First-principles data

Ba6BiP3 (space group P21/m) / r2SCAN+rVV10 / bulk modulus 29 GPa
Li2SrGeTe4 (space group I-42m) / r2SCAN+rVV10 / bulk modulus 30 GPa